With PBEsol ΔSCF on r2SCAN+rVV10 geometries, we obtain for a surface Co atom (bonded to H and 9 Co; level with the adsorbate-free surface's top heavy atom; one of 2 alike) beside the adsorbed product of the step BH3 → BH2* + H* on adsorbate-free Co(0001) (at a coverage of 1.19/nm²) (remark: its lab check passed, but had no case like this; its calibration, in a metal, may not carry over; the product may have lower forms; about the mean of a spin-split line) a core-level Co 2p3/2 binding energy (from the Fermi level, calibrated to one measured line) of 778.20 eV.